First-principles data

crystal & symmetry & system & method & remark & result \\
\hline
orthorhombic AlYO$_3$ & Imma & ε$_{biax}$ = +2% in the (001) plane, all other strains zero & HSE06@PBE & - & calculated E$_g$ (direct) 6.313 eV \\
trigonal Sn$_2$GeSi & P3m1 & 4.5 GPa & RPBE & - & mean atomic volume 27.5 Å3/atom \\
Na2Be2AsSb & P-6m2 & - & PET-MAD-S 1.6 (machine-learned potential) & - & ΔE$_f$ -0.38 eV/atom \\
trigonal Al$_2$Mo$_3$Ti$_3$C$_4$ & P$\bar{3}$m1 & - & r2SCAN & doubtful: the average over energy may be far from the value at the Fermi level itself, and can even change the other way & average DOS within approximately ±0.4 eV of the Fermi level 0.427 states/eV per atom \\